Calculated properties

crystal  case  theory  remark  result
vacuum-separated Hf0.5Zr0.5O2 (100) slab containing 6 cation planes and constructed from the nonpolar orthorhombic structure (space group Pbcn)  indices based on a 4.9 × 5.7 × 5.2 Å unit cell, layered Hf/Zr ordering, 2 adsorbed H2O per face, 30 Å² surface cell  HSE06 on r2SCAN+rVV10 geometries  not checked against measurements; sensitive to the arrangement of H; the k-mesh can miss a band edge  ionisation energy (mean of both faces) 8.31 eV; electron affinity (mean of both faces) 1.88 eV; computed band gap (counting any surface states) 6.43 eV
free-standing ZrO2 slab (parent phase: polar orthorhombic Pca21, orientation: (101), cation layers: 4)  c as polar axis, F⁻ bound to the positive polar surface and F on O sites of the negative one, areal density 1 per 37 Å² each  one-shot HSE06 on r2SCAN+rVV10 orbitals and geometries  not checked against measurements; the k-mesh can miss a band edge  ionisation energy (polarization's positive face) 7.57 eV; ionisation energy (polarization's negative face) 8.26 eV; electron affinity (polarization's positive face) 2.31 eV; electron affinity (polarization's negative face) 3.00 eV; computed band gap (counting any surface states) 5.26 eV
a free-standing (001) film of 6 cation layers cut from monoclinic (P21/c) HfO2  with 3 H2O taken up on each face per 26 Å² cell  HSE06 on r2SCAN+rVV10 geometries  this method missed its lab check; some molecules are loosely bound and turn easily; sensitive to the arrangement of H; the k-mesh can miss a band edge  ionisation energy (from the bulk band edge, mean of both faces) 7.75 eV
substrate-free ultrathin film of anatase-type TiO2 (parent space group I41/amd, (101) orientation, 6 cation layers)  before adsorption  one-shot HSE06 on r2SCAN+rVV10 orbitals and geometries  this method missed its lab check; the k-mesh can miss a band edge  ionisation energy (from the bulk band edge, mean of both faces) 8.43 eV
free-standing (-111) slab of monoclinic (P21/c) ZrO2 with 6 cation layers  bare slab, 2 Y_Zr + 1 V_O per 44 Å² cell, Y in the middle layers  one-shot HSE06 on r2SCAN+rVV10 orbitals and geometries  not checked against measurements; the k-mesh can miss a band edge  ionisation energy (face with the higher vacuum level) 7.61 eV; ionisation energy (face with the lower vacuum level) 7.20 eV; electron affinity (face with the higher vacuum level) 2.90 eV; electron affinity (face with the lower vacuum level) 2.50 eV; computed band gap (counting any surface states) 4.70 eV
free-standing rock-salt (Fm-3m) MgO(110) slab with 9 cation layers  before adsorption  one-shot HSE06 on r2SCAN+rVV10 orbitals and geometries  this method missed its lab check; the k-mesh can miss a band edge  ionisation energy (from the bulk band edge, mean of both faces) 6.58 eV
vacuum-separated Hf0.5Zr0.5O2 (101) slab containing 6 cation planes and constructed from the tetragonal structure (space group P42/nmc)  indexed on a 3.6 × 3.6 × 5.2 Å cell, Hf and Zr in alternate planes, bare, doped with 1 La for Hf and 1 interstitial H per 45 Å² cell, dopants in the second cation layer  r2SCAN+rVV10  not checked against measurements; the doped film is only metastable; the k-mesh can miss a band edge  ionisation energy (face near the dopants) 7.09 eV; ionisation energy (far face) 7.08 eV; electron affinity (face near the dopants) 3.01 eV; electron affinity (far face) 3.01 eV; computed band gap (counting any surface states) 4.08 eV
vacuum-separated ZrO2 (101) slab containing 6 cation planes and constructed from the tetragonal structure (space group P42/nmc)  indexed on a 3.6 × 3.6 × 5.2 Å cell, bare, doped with 1 Si for Zr per 45 Å² cell, dopants in the outermost cation layer  one-shot HSE06 on r2SCAN+rVV10 orbitals and geometries  not checked against measurements; the k-mesh can miss a band edge  ionisation energy (face near the dopants) 8.25 eV; ionisation energy (far face) 7.45 eV; electron affinity (face near the dopants) 3.22 eV; electron affinity (far face) 2.42 eV; computed band gap (counting any surface states) 5.03 eV
free-standing (0001) film of 10 cation layers cut from layered hexagonal (P63/mmc) ZnO  hkl relative to a 3.4 Å × 3.4 Å × 4.4 Å cell, unpassivated  r2SCAN+rVV10  the same calculation in HSE06 missed its lab check; the k-mesh can miss a band edge  ionisation energy (from the bulk band edge, mean of both faces) 5.70 eV